DFT results

compound & symmetry & functional & lowest optical phonon at the zone centre (negative if imaginary) [cm⁻¹] \\
\hline
Fe$_2$Pd$_8$Au & C2/m, #12 & EAM (force field) & 82.37 \\
BaSI & C2/m, #12 & PET-OMat-S (machine-learned potential) & 47.32 \\
CaMg$_5$La$_2$ & I4/mmm, #139 & PET-OMAD-S (machine-learned potential) & 35.58 \\
ZrRh$_2$ & Pnma, #62 & GGA-PBEsol & 63.27 \\
VSiTe & P4/nmm, #129 & rVV10 & 70.82 \\
Ra2AuO3 & Immm & PET-MAD-S 1.6 (machine-learned potential) & -45.09 \\
HfZr$_2$TiTe$_8$ & P2/m, #10 & rVV10 & 59.89 \\
InGa$_4$P$_5$ & R3m, #160 & MACE-MPA-0+D3(BJ) (machine-learned potential) & 46.59 \\